DFT results

Compound & Symmetry & Functional & Result & measured \\
\hline
CaSiF6 & P63/m & r²SCAN & crystallographic density D$_x$ 2.91 g cm⁻³; energy of cohesion 5.26 eV per atom & CaSiF6 (phase not stated): density 2.66 g/cm³ (291 K) \\
ordered CsGa$_{0.5}$Al$_{0.5}$Te$_2$ & No. 15 & r2SCAN+rVV10 & crystallographic density D$_x$ 4.65 g cm⁻³; energy relative to competing phases -5 meV per atom; energy of cohesion 3.25 eV per atom & - \\
MoO$_{24}$Sr$_8$TaZr$_6$ & No. 2 & r²SCAN & crystallographic density D$_x$ 5.79 g cm⁻³; energy relative to competing phases 14 meV per atom; energy of cohesion 6.67 eV per atom & - \\
Al$_2$SnZr & No. 139 & r²SCAN & crystallographic density D$_x$ 5.72 g cm⁻³; energy relative to competing phases 115 meV per atom; energy of cohesion 4.38 eV per atom; total density of states (TDOS) at E$_F$ 0.32 per eV per atom & - \\
BiS$_2$ & No. 14 & r2SCAN+rVV10 & crystallographic density D$_x$ 6.40 g cm⁻³; energy relative to competing phases 57 meV per atom; energy of cohesion 3.22 eV per atom & - \\
Tl3GeS3 & C2/m & vdW-DF3-opt2 & crystallographic density D$_x$ 5.54 g cm⁻³ & - \\
orthorhombic GeS & - & r2SCAN+rVV10 & crystallographic density D$_x$ 4.17 g cm⁻³; energy relative to competing phases 39 meV per atom; energy of cohesion 3.83 eV per atom & density 4.2 g/cm³ (orthorhombic, B16 type), cohesive energy 715 kJ/mol (heats of formation) \\
PaS$_2$ & No. 164 & r2SCAN+rVV10 & crystallographic density D$_x$ 5.78 g cm⁻³; energy relative to competing phases 162 meV per atom; energy of cohesion 6.11 eV per atom & - \\
Nb$_6$SbSi & No. 200 & r²SCAN & crystallographic density D$_x$ 8.36 g cm⁻³; energy relative to competing phases 67 meV per atom; energy of cohesion 6.06 eV per atom; total density of states (TDOS) at E$_F$ 1.15 per eV per atom & - \\
BaLa$_3$Sb$_2$ & No. 129 & r2SCAN+rVV10 & crystallographic density D$_x$ 6.30 g cm⁻³; energy of cohesion 4.49 eV per atom; total density of states (TDOS) at E$_F$ 0.83 per eV per atom & - \\
TiNb4Se10 & Pm & r2SCAN+rVV10 & crystallographic density D$_x$ 4.96 g cm⁻³; energy relative to competing phases 99 meV per atom; energy of cohesion 4.90 eV per atom & - \\
Ag$_8$In$_7$CmTe$_{12}$Se$_4$ & No. 1 & r2SCAN+rVV10 & crystallographic density D$_x$ 6.04 g cm⁻³; energy relative to competing phases 63 meV per atom; energy of cohesion 3.19 eV per atom & - \\